According to an independent-particle absorption spectrum (r2SCAN+rVV10, shifted to HSE06's gap), Bi2O2(SeO3) [Cc, monoclinic] (gap: HSE06, wavelength: 589, thickness: 500) has an Abbe number of 21.3.